Compound  Case  Method  Remark  Result
wurtzite ZnO with Na on 4.17% of the cation sites and B on 4.17% of the cation sites  stress-free, one quasi-random Zn44Na2B2O48 cell, uniform polarization reversal through the layered hexagonal structure  LDA  not checked against measurements  switching barrier 143.7 meV per formula unit; energy of the reversed state relative to the start, with the dopants left in place 0.1 meV per formula unit; spontaneous polarization (half the charge switched along c) 90.1 μC/cm²
wurtzite ZnO with Be on 25% of the cation sites  (0001) film at +1% biaxial strain, one quasi-random Zn36Be12O48 cell, lowest unconstrained path found for polarization reversal in 48 formula units  HSE06 on r2SCAN+rVV10 geometries  not checked against measurements  switching barrier 44.2 meV per formula unit
Mg and Zr co-doped wurtzite AlN (16.7% and 16.7% of cation sites, respectively)  (0001) film at -3% biaxial strain, one quasi-random Al32Mg8Zr8N48 cell, uniform polarization reversal through the layered hexagonal structure  LDA  not checked against measurements  switching barrier 442.8 meV per formula unit; energy of the reversed state relative to the start, with the dopants left in place -5.2 meV per formula unit; spontaneous polarization (half the charge switched along c) 133.7 μC/cm²
Zn and Hf co-doped wurtzite AlN (16.7% and 16.7% of cation sites, respectively)  (0001) film at +1% biaxial strain, one quasi-random Al32Zn8Hf8N48 cell, uniform polarization reversal through the layered hexagonal structure  r²SCAN  not checked against measurements  switching barrier 262.4 meV per formula unit; energy of the reversed state relative to the start, with the dopants left in place -7.6 meV per formula unit; spontaneous polarization (half the charge switched along c) 115.0 μC/cm²
polar orthorhombic (Pca21) HfO2 with Sc on 6.25% of the cation sites and compensating vacancies on 1.56% of the O sites  (111) film at 0% biaxial strain, one quasi-random Hf30Sc2O63 cell, uniform polarization reversal with oxygen crossing the cation planes, through Pbcm  PBEsol  not checked against measurements  switching barrier 167.6 meV per formula unit; energy of the reversed state relative to the start, with the dopants left in place 1.7 meV per formula unit; spontaneous polarization (half the charge switched along c) 67.2 μC/cm²
cation-codoped polar orthorhombic ZrO2 containing Mg (6.25% of cation sites) and Mo (6.25% of cation sites)  stress-free, one quasi-random Zr28Mg2Mo2O64 cell, uniform polarization reversal with oxygen crossing the cation planes, through Pbcm  r2SCAN+rVV10  not checked against measurements  switching barrier 110.8 meV per formula unit; energy of the reversed state relative to the start, with the dopants left in place 3.5 meV per formula unit; spontaneous polarization (half the charge switched along c) 68.5 μC/cm²
cation-codoped polar orthorhombic ZrO2 containing Ge (3.12% of cation sites) and Ce (3.12% of cation sites)  stress-free, one quasi-random Zr30GeCeO64 cell, uniform polarization reversal through the tetragonal structure  r2SCAN+rVV10  not checked against measurements  switching barrier 18.7 meV per formula unit; energy of the reversed state relative to the start, with the dopants left in place -5.0 meV per formula unit; spontaneous polarization (half the charge switched along c) 47.4 μC/cm²
cadmium-doped wurtzite ZnS (50% of cation sites)  stress-free, one quasi-random Zn24Cd24S48 cell, lowest unconstrained path found for polarization reversal in 48 formula units  LDA  not checked against measurements  switching barrier 79.6 meV per formula unit
polar orthorhombic (Pca21) Hf0.5Zr0.5O2 with Zn on 3.12% of the cation sites and compensating vacancies on 1.56% of the O sites  (111) film at -2% biaxial strain, one quasi-random Zr16Hf15ZnO63 cell, lowest unconstrained path found for polarization reversal in 32 formula units  PBEsol  not checked against measurements  switching barrier 24.9 meV per formula unit
tin-doped ZrO2 in the polar Pca2_1 phase, Sn on 6.25% of cation sites  (001) film at +2% biaxial strain, one quasi-random Zr30Sn2O64 cell, lowest unconstrained path found for polarization reversal in 32 formula units  PBEsol  not checked against measurements; the path passes a structure below both polar states; its saddle is one of uniform reversal  switching barrier 10.1 meV per formula unit
polar orthorhombic (Pca21) HfO2 with Ba on 6.25% of the cation sites and compensating vacancies on 3.12% of the O sites  (001) film at 0% biaxial strain, one quasi-random Hf30Ba2O62 cell, lowest unconstrained path found for polarization reversal in 32 formula units  LDA  not checked against measurements  switching barrier 24.6 meV per formula unit
cation-codoped polar orthorhombic ZrO2 containing Ga (3.12% of cation sites) and V (3.12% of cation sites)  stress-free, one quasi-random Zr30GaVO64 cell, uniform polarization reversal with oxygen crossing the cation planes, through Pbcm  r2SCAN+rVV10  not checked against measurements  switching barrier 124.5 meV per formula unit; energy of the reversed state relative to the start, with the dopants left in place -0.8 meV per formula unit; spontaneous polarization (half the charge switched along c) 74.2 μC/cm²
cation-codoped polar orthorhombic ZrO2 containing La (6.25% of cation sites) and Nb (6.25% of cation sites)  (001) film at +2% biaxial strain, one quasi-random Zr28La2Nb2O64 cell, uniform polarization reversal with oxygen crossing the cation planes, through Pbcm  LDA  not checked against measurements  switching barrier 124.5 meV per formula unit; energy of the reversed state relative to the start, with the dopants left in place 0.3 meV per formula unit; spontaneous polarization (half the charge switched along c) 69.3 μC/cm²
polar orthorhombic (Pca21) HfO2 with Pr on 12.5% of the cation sites and compensating vacancies on 3.12% of the O sites  stress-free, one quasi-random Hf28Pr4O62 cell, lowest unconstrained path found for polarization reversal in 32 formula units  LDA  not checked against measurements; the polar phase is strongly distorted  switching barrier 66.4 meV per formula unit
cation-codoped polar orthorhombic Hf0.5Zr0.5O2 containing Ba (6.25% of cation sites) and W (6.25% of cation sites)  stress-free, one quasi-random Hf14Zr14Ba2W2O64 cell, lowest unconstrained path found for polarization reversal in 32 formula units  PBEsol  not checked against measurements  switching barrier 5.8 meV per formula unit
polar orthorhombic (Pca21) HfO2 with Ho on 12.5% of the cation sites and compensating vacancies on 3.12% of the O sites  stress-free, one quasi-random Hf28Ho4O62 cell, lowest unconstrained path found for polarization reversal in 32 formula units  r2SCAN+rVV10  not checked against measurements; its saddle is one of uniform reversal  switching barrier 36.7 meV per formula unit
La/H co-substituted polar orthorhombic Hf0.5Zr0.5O2, La at 6.25% of the cation sublattice and H at 3.12% of the anion sublattice  stress-free, one quasi-random Hf15Zr15La2O62H2 cell, uniform polarization reversal with oxygen crossing the cation planes, through Pbcm  r2SCAN+rVV10  not checked against measurements  switching barrier 140.0 meV per formula unit; energy of the reversed state relative to the start, with the dopants left in place 1.3 meV per formula unit; spontaneous polarization (half the charge switched along c) 65.4 μC/cm²
polar orthorhombic (Pca21) Hf0.5Zr0.5O2 with Be on 3.12% of the cation sites and compensating vacancies on 1.56% of the O sites  (111) film at -2% biaxial strain, one quasi-random Zr16Hf15BeO63 cell, uniform polarization reversal with the polar and spacer layers swapping roles  r²SCAN  not checked against measurements  switching barrier 33.7 meV per formula unit; energy of the reversed state relative to the start, with the dopants left in place 11.7 meV per formula unit; spontaneous polarization (half the charge switched along c) 49.5 μC/cm²
polar orthorhombic (Pca21) Hf0.5Zr0.5O2 with Y on 12.5% of the cation sites and compensating vacancies on 3.12% of the O sites  (111) film at 0% biaxial strain, one quasi-random Hf14Zr14Y4O62 cell, lowest unconstrained path found for polarization reversal in 32 formula units  r²SCAN  not checked against measurements  switching barrier 65.4 meV per formula unit
cation-codoped polar orthorhombic ZrO2 containing Sr (3.12% of cation sites) and Mo (3.12% of cation sites)  stress-free, one quasi-random Zr30SrMoO64 cell, uniform polarization reversal with oxygen crossing the cation planes, through Pbcm  PBEsol  not checked against measurements  switching barrier 126.7 meV per formula unit; energy of the reversed state relative to the start, with the dopants left in place 0.8 meV per formula unit; spontaneous polarization (half the charge switched along c) 67.4 μC/cm²
wurtzite polymorph of AlN with P substituting for 4.17 of every 100 anions  stress-free, Al48P2N46 cell, lowest unconstrained path found for polarization reversal in 48 formula units  PBEsol  not checked against measurements  switching barrier 91.4 meV per formula unit
cation-codoped polar orthorhombic HfO2 containing Al (3.12% of cation sites) and V (3.12% of cation sites)  stress-free, one quasi-random Hf30AlVO64 cell, uniform polarization reversal through the tetragonal structure  r²SCAN  not checked against measurements; the tetragonal structure is distorted  switching barrier 45.5 meV per formula unit; energy of the reversed state relative to the start, with the dopants left in place 2.0 meV per formula unit; spontaneous polarization (half the charge switched along c) 45.0 μC/cm²
polar orthorhombic (Pca21) HfO2 with Mg on 6.25% of the cation sites and compensating vacancies on 3.12% of the O sites  (111) film at -2% biaxial strain, one quasi-random Hf30Mg2O62 cell, uniform polarization reversal with oxygen crossing the cation planes, through Pbcm  HSE06 on r2SCAN+rVV10 geometries  not checked against measurements  switching barrier 174.4 meV per formula unit
lutetium-doped wurtzite GaN (33.3% of cation sites)  (0001) film at -3% biaxial strain, one quasi-random Ga32Lu16N48 cell, uniform polarization reversal through the layered hexagonal structure  r2SCAN+rVV10  not checked against measurements  switching barrier 483.5 meV per formula unit; energy of the reversed state relative to the start, with the dopants left in place 2.8 meV per formula unit; spontaneous polarization (half the charge switched along c) 126.3 μC/cm²